Formula	Symmetry	Method	Remark	Result
ZnCdTe2	P3m1, No. 156	PBEsol	-	volume 31.0 Å³ per atom
Li2NbSe2	Fmm2	AM05	-	density of states within about 0.4 eV of the Fermi level 0.650 states/eV per atom
SnZrHf2O8	R3m, No. 160	r2SCAN+D3(BJ)-ATM	doubtful: it includes the strain energy of another functional's geometry	energy of formation -3.22 eV per atom
Zr2CN	P-3m1, No. 164	PET-MAD-S 1.6 (machine-learned potential)	-	volume 12.5 Å³ per atom